First-principles data

Mg2FeRh4Ge in P4/mmm, neutral Fe vacancy, 32-atom cell; DFT-r2SCAN; D(E) averaged from about 0.4 eV below to about 0.4 eV above EF: 0.353 states/eV per atom; spin polarisation near the Fermi level: -0.01 %; total spin magnetic moment of the cell: 13.86 μB; largest on-site spin moment: 3.558 μB
SrAg2Te2 (strontium silver telluride) in I4/mmm, tetragonal, Se_Te defect, 1 out of 18; GW (G₀W₀@r2SCAN); calculated widest band gap in the vicinity of the Fermi level: 1.041 eV; calculated energy separation between the highest filled and lowest empty states: 1.041 eV
TiNb3C3 (titanium niobium carbide) in R3m, rhombohedral, (11-20) surface, 4.6 Å thick film; HSEsol (remark: doubtful: the k-mesh, or the interpolation on it, may be too coarse); D(E) averaged from about 0.2 eV below to about 0.2 eV above EF: 0.413 states/eV per atom
Pd5Cu2Sb (palladium copper antimonide) in C2/m, monoclinic, neutral v_Sb defect, periodic cell with 32 atoms; DFT-PBEsol (remark: doubtful: the average over energy may be far from the value at the Fermi level itself, and can even change the other way); D(E) averaged from about 0.4 eV below to about 0.4 eV above EF: 0.732 states/eV per atom
CsCuO (cesium copper oxide) in I4/mmm, tetragonal; r2SCAN+D3(BJ); heat of formation: -1.06 eV atom⁻¹
EuZn2SiGe in Cmcm, orthorhombic; DFT-HSE06; calculated E_gap: 0.00 eV
ordered Mg0.5Zn0.5S0.875Se0.125 in Pm, monoclinic, neutral v_Zn defect (site 3 of 4), supercell size: 32 atoms, reference: pure elements; DFT-PBEsol; energy of formation: 4.27 eV
ordered ZrSiTe0.5Se0.5 in P4mm, tetragonal; OFR2 (remark: doubtful: it includes the strain energy of another functional's geometry); heat of formation: -1.01 eV atom⁻¹
HgRhF6 (mercury rhodium fluoride) in R-3, rhombohedral, Au_Hg defect, 1 out of 4; DFT-HSE06; total spin magnetic moment of the cell: 5 μB; largest on-site spin moment: 0.900 μB
Ga4Al2N5P in Cm, monoclinic, neutral v_N defect (site 3 of 5), periodic cell with 36 atoms; AM05; calculated energy separation between the highest filled and lowest empty states: 0.000 eV
Zr10Si7 (zirconium silicide) in P-31m, trigonal, Sn_Si defect (6-fold site), 1 out of 21; DFT (LDA); D(E) averaged from about 0.4 eV below to about 0.4 eV above EF: 0.629 states/eV per atom
In6GaBi2 in C2/m; HISS; D(E) averaged from about 0.2 eV below to about 0.2 eV above EF: 0.352 states/eV per atom
intermetallic Ba3Sr5Mg in Imm2, orthorhombic; DFT-r2SCAN; average distance from Sr to its 14 nearest neighbors: 4.403 Å
NaIrS2 (sodium iridium sulfide) in P-3m1, trigonal, (11-20) surface, 7.3 Å thick film; DFT-HSE06; E_vac − E_VBM: 5.04 eV
zinc telluride (ZnTe) in R-3m, rhombohedral; rVV10; hole effective mass mh* harmonically averaged over directions: 0.387 m₀ [experiment: ZnTe (F-43m): hole mass = 0.6 m_e (300 K)]
Mg4IrRh3 in R-3m, (10-10) surface, 6.3 Å film; DFT-HSE06; WF: 4.07 eV
silver dicyanamide (AgC2N3) in Pnma, orthorhombic, As_C defect (site 2 of 2), 1 out of 16; DFT-r2SCAN; calculated widest band gap in the vicinity of the Fermi level: 1.334 eV; calculated energy separation between the highest filled and lowest empty states: 0.559 eV
intermetallic EuGa in C2/m, monoclinic, (001) surface, 5.2 Å thick film; HISS; calculated E_gap: 0.00 eV
manganese gallate (MnGa2O4) in C2/m, monoclinic, (110) surface, 5.7 Å thick film; N12 (remark: not the ground state); E_vac − E_VBM: 4.29 eV
SrBi2O6 (strontium bismuth oxide) in P-31m, trigonal, Ru_Bi defect, 25% Ru doping; DFT-PBEsol; total spin magnetic moment of the cell: 1 μB; largest on-site spin moment: 0.610 μB
intermetallic TiNbMo in P3m1, trigonal; PET-OMAD-S (machine-learned potential) (remark: without LO-TO splitting); ω_max(Γ): 210 cm^-1
intermetallic LaYBi in I4/mmm, tetragonal; vdW-DF-cx (remark: doubtful: it includes the strain energy of another functional's geometry); heat of formation: -0.71 eV atom⁻¹
Fr2TlTaO4 (francium thallium tantalum oxide) in Imm2, orthorhombic; DFT-HSE06; a: 6.417 Å; cell parameter along the b axis: 9.297 Å; cell length c: 7.129 Å
InGaAlSb3 (indium gallium aluminum antimonide) in P3m1, trigonal, Hg_In defect (site 1 of 2), 1 out of 6; r2SCAN+SOC (remark: doubtful: it includes the strain energy of another functional's geometry); substitution energy E_sub: 0.76 eV
Pb2CdSe2Te in P-3m1, trigonal; DFT-r2SCAN; hole effective mass mh* harmonically averaged over directions: 0.509 m₀
intermetallic Zr3PtNi2Zn3 in P-62m, hexagonal, (10-10) surface, 18.0 Å thick film; DFT-r2SCAN; D(E) averaged from about 0.2 eV below to about 0.2 eV above EF: 0.712 states/eV per atom
Ti2VSi2Ge in Cmmm, orthorhombic, (010) surface, 12.8 Å thick film; DFT-PBEsol; WF: 3.89 eV
BiInO3 in Pna21; DFT-r2SCAN; strong-absorption onset (α = 10 μm⁻¹): 3.614 eV; optical reflectivity at a wavelength of 589 nm: 17.80 %; optical constant n at 589 nm: 2.459; extinction coefficient at 589 nm: 0.000; optical constant n at 193 nm: 2.030; extinction coefficient at 193 nm: 1.511
intermetallic Zr2NiCu in P2_1/m, monoclinic; r2SCAN+rVV10+SOC; D(E) averaged from about 0.2 eV below to about 0.2 eV above EF: 0.699 states/eV per atom
intermetallic Sc4Au2CuGa in R-3m, rhombohedral, (11-20) surface, 9.4 Å thick film; HSE12s; WF: 3.72 eV
intermetallic TaIr7 in Fm-3m, cubic, neutral Ta_Ir defect (next to 12 Ir), periodic cell with 32 atoms; DFT (LDA); D(E) averaged from about 0.4 eV below to about 0.4 eV above EF: 0.765 states/eV per atom
intermetallic SrCa4Au2, (001) film, with a thickness of about 8 Å, orientation given in the ordered crystal's own axes; DFT-PBEsol; WF: 2.60 eV